Within LAK on r2SCAN geometries, an O atom (bonded to 2 In and 1 Zn; to 3 In without the defect; 3.31 Å from the defect) at interstitial H (charge -1; as a hydroxyl; nearest metals Ga at 2.5 Å, Zn at 2.7 Å, In at 2.8 Å, In at 3.1 Å and In at 3.1 Å) in amorphous InGaZnO4 of low density (4.75 g/cm³) (remark: such values missed their lab check; a learned potential made the glass; metals trap two of the electrons, and in HSE06 such forms are almost never as stable as charge +1; includes a lasting rearrangement of the glass) is found to have a C_Q(¹⁷O) of 3.82 MHz.